DFT results

Compound; Space group; System; Functional; Remark; Maximum stable charge state [e]
4H-silicon carbide; No. 186; C-site Y, on the 2a site with 4 Si neighbours at a mean 1.89 Å; r2SCAN with HSE06 band edges; "a further charge may be stable; a charge may not be stable; this method missed its lab check"; 5